{"formula": "CdP4", "sg": "P2_1/c", "experiment": "density = 3.9 g/cm³ (monoclinic)", "xc": "DFT (r2SCAN)", "density ρ [g/cm^3]": 3.79, "atomisation energy per atom [eV atom⁻¹]": 3.06}
{"formula": "K3Ag3Bi2", "sg": "R-3m", "xc": "r2SCAN+rVV10", "density ρ [g/cm^3]": 5.75, "energy relative to competing phases [meV/atom]": 6, "atomisation energy per atom [eV atom⁻¹]": 2.48}
{"formula": "CrIr3", "sg": "P6_3/mmc", "case": "treated as non-magnetic", "xc": "DFT (r2SCAN)", "density ρ [g/cm^3]": 19.36, "atomisation energy per atom [eV atom⁻¹]": 6.38, "D(EF) [per eV per atom]": 0.78}
{"formula": "CrOF2", "sg": "I41/amd", "xc": "r2SCAN+U", "density ρ [g/cm^3]": 2.86, "energy relative to competing phases [meV/atom]": 133}
{"formula": "KGeCl3", "sg": "R-3", "xc": "r2SCAN+rVV10", "density ρ [g/cm^3]": 2.42, "energy relative to competing phases [meV/atom]": 70, "atomisation energy per atom [eV atom⁻¹]": 3.26}
{"formula": "BaO", "sg": "P6_3/mmc", "experiment": "BaO (Fm-3m): cohesive energy = 5.12 eV per atom (atomization enthalpy at 298 K, from measured heats, thermochemical cycle); BaO (rock salt, Fm-3m): density = 5.992 g/cm³ (298 K, X-ray density)", "xc": "DFT (r2SCAN)", "density ρ [g/cm^3]": 5.12, "energy relative to competing phases [meV/atom]": 42, "atomisation energy per atom [eV atom⁻¹]": 5.16}
{"formula": "La2CdAl3", "sg": "P6/mmm", "xc": "DFT (r2SCAN)", "density ρ [g/cm^3]": 5.13, "energy relative to competing phases [meV/atom]": 46, "atomisation energy per atom [eV atom⁻¹]": 3.75, "D(EF) [per eV per atom]": 0.61}
{"formula": "Ni(ClO4)2", "sg": "R-3", "xc": "r2SCAN+rVV10", "density ρ [g/cm^3]": 3.16, "energy relative to competing phases [meV/atom]": 164, "atomisation energy per atom [eV atom⁻¹]": 2.95}
{"formula": "MnNi2P2", "sg": "I4/mmm", "xc": "r2SCAN+rVV10", "density ρ [g/cm^3]": 6.17, "energy relative to competing phases [meV/atom]": 129, "atomisation energy per atom [eV atom⁻¹]": 4.54, "D(EF) [per eV per atom]": 0.34}
{"formula": "Zr2Ir3Al", "sg": "R-3m", "xc": "DFT (r2SCAN)", "density ρ [g/cm^3]": 13.15, "energy relative to competing phases [meV/atom]": 35, "atomisation energy per atom [eV atom⁻¹]": 7.02, "D(EF) [per eV per atom]": 0.56}
{"formula": "Cs2Au2Se3", "sg": "C2/c", "xc": "r2SCAN+rVV10", "density ρ [g/cm^3]": 6.44, "energy relative to competing phases [meV/atom]": 10, "atomisation energy per atom [eV atom⁻¹]": 3.24}
{"formula": "FeCrO3", "sg": "R-3", "experiment": "FeCrO3 (R-3c): density = 5 g/cm³", "xc": "DFT (PBE)", "density ρ [g/cm^3]": 5.17, "energy relative to competing phases [meV/atom]": 11, "atomisation energy per atom [eV atom⁻¹]": 5.30}
{"formula": "CePtSn", "sg": "Cmc21", "xc": "DFT (r2SCAN)", "density ρ [g/cm^3]": 10.51, "energy relative to competing phases [meV/atom]": 53, "atomisation energy per atom [eV atom⁻¹]": 5.37, "D(EF) [per eV per atom]": 0.52}
{"formula": "Ta2O3Cl4", "sg": "C2/m", "xc": "DFT (r2SCAN)", "density ρ [g/cm^3]": 4.56, "energy relative to competing phases [meV/atom]": 16, "atomisation energy per atom [eV atom⁻¹]": 5.59}
{"formula": "SbTeI", "sg": "P3m1", "experiment": "SbTeI (orthorhombic): density = 5.96 g/cm³ (X-ray density)", "xc": "DFT (r2SCAN)", "density ρ [g/cm^3]": 5.44, "energy relative to competing phases [meV/atom]": -29, "atomisation energy per atom [eV atom⁻¹]": 2.29}
{"formula": "LiZnAl4Sb5", "sg": "I-4", "xc": "DFT (r2SCAN)", "density ρ [g/cm^3]": 4.41, "atomisation energy per atom [eV atom⁻¹]": 3.02}